[DFT-LDA] ScTaGe4 (110) surface (F222), 4.5 Å film: vacuum work function = 4.40 eV
[DFT (PBE)] HfSn2S5Se, P replacing S (site 3 of 5) in a sheet, 10% P: vacuum work function = 6.24 eV
[PBEsol+SOC] RuPt4, (001) film, about 14 Å thick ({110} on the underlying cubic axes), with Au for the outermost Pt: vacuum work function = 4.79 eV
[DFT (PBE)] CoCu (11-20) surface (P-6m2), 6.1 Å film: vacuum work function = 4.20 eV